crystal; symmetry; system; functional; work function Φ [eV]
MnPtCuAl; F-43m, no. 216; (110) slab, 4.2 Å film; r2SCAN; 4.4
V5W4Ru; -; (101) surface slab, about 9 Å thick ({510} on the underlying cubic axes), with Nb for the outermost V; LDA; 3.5